Formula & Symmetry & System & Functional & Remark & Result \\
\hline
orthorhombic perovskite KNbO₃ & - & substitutional ruthenium impurity at the niobium site (Ru(Nb)), 1-in-8 replacement & WC & - & total magnetic moment per cell 3 μ_B; largest on-site spin moment 1.648 μ_B \\
ZrMo₂O₈ & C2/m, no. 12 & substitutional scandium impurity at the zirconium site (Sc(Zr)), 1-in-4 replacement & DD-r2SCANH & - & total magnetic moment per cell 1 μ_B; largest on-site spin moment 0.178 μ_B \\
InGa₂N₂As & P3m1, no. 156 & neutral arsenic on the indium site (As(In)) (site 1 of 2), supercell size: 48 atoms & r2SCAN+D4 & doubtful & total magnetic moment per cell 0.000 μ_B \\
wolframite-type MgMoO₄ & P2/c, no. 13 & substitutional silver impurity at the molybdenum site (Ag(Mo)), dopant: Ag, 25% & mBJ & - & total magnetic moment per cell 1 μ_B; largest on-site spin moment 0.705 μ_B \\
Eu₂PI & R-3m, no. 166 & neutral vacant europium site (Va(Eu)), supercell size: 28 atoms & HSE06 hybrid DFT & - & total magnetic moment per cell 89 μ_B; largest on-site spin moment 6.906 μ_B \\
Sc₇CoCl₁₂ & R-3, no. 148 & substitutional titanium impurity at the scandium site (Ti(Sc)) (next to 5 Cl and 1 Co), 1-in-14 replacement & vdW-DF2 & - & total magnetic moment per cell 0.999 μ_B; largest on-site spin moment 0.679 μ_B \\
Rb4RhO5 & I4 & Cl substituting for O (site 1 of 2), 1 in 15 & DFT (PBEsol) & - & total magnetic moment per cell 8 μ_B; largest on-site spin moment 1.162 μ_B \\
PbFCl-type CaHCl & P4/nmm, no. 129 & substitutional oxygen impurity at the chlorine site (O(Cl)), 1-in-16 replacement & r2SCAN meta-GGA & - & total magnetic moment per cell 1 μ_B; largest on-site spin moment 0.845 μ_B \\
LaLuO₃ & R-3, no. 148 & neutral vacant lanthanum site (Va(La)), supercell size: 30 atoms & DFT (PBEsol) & doubtful: the moment doesn't fit the electron count, so bands are partly filled on this k-mesh & total magnetic moment per cell 2.7 μ_B; largest on-site spin moment 0.319 μ_B \\
LaHBr₂ & P6₃/mmc, no. 194 & neutral vacant lanthanum site (Va(La)), supercell size: 32 atoms & PBEsol+D3(BJ) & - & total magnetic moment per cell 1 μ_B; largest on-site spin moment 0.503 μ_B \\
L12 Fe₃Ge & - & substitutional nickel impurity at the germanium site (Ni(Ge)), 1-in-8 replacement & DFT (PBEsol) & doubtful & total magnetic moment per cell 53.09 μ_B \\
NaAuSe₂ & P2₁/c, no. 14 & neutral vacant gold site (Va(Au)), supercell size: 32 atoms & DFT (PBEsol) & doubtful: the moment doesn't fit the electron count, so bands are partly filled on this k-mesh & total magnetic moment per cell 0.543 μ_B; largest on-site spin moment 0.091 μ_B \\
β-TaNO & P21/c & Zn substituting for Ta, 1 in 8 & r2SCAN meta-GGA & - & total magnetic moment per cell 1 μ_B; largest on-site spin moment 0.298 μ_B \\
chalcopyrite CdSiAs₂ & - & substitutional niobium impurity at the cadmium site (Nb(Cd)), 1-in-10 replacement & MS0 & - & total magnetic moment per cell 1 μ_B; largest on-site spin moment 0.658 μ_B \\
H₂Pb₃O₃I₂ & P-1, no. 2 & neutral vacant iodine site (Va(I)) (1-fold site), supercell size: 40 atoms & r2SCAN meta-GGA & - & total magnetic moment per cell 1 μ_B; largest on-site spin moment 0.130 μ_B \\
VSbO₅ & C2/c, no. 15 & substitutional tin impurity at the antimony site (Sn(Sb)), 1-in-4 replacement & DFT-LDA & - & total magnetic moment per cell 1 μ_B; largest on-site spin moment 0.304 μ_B \\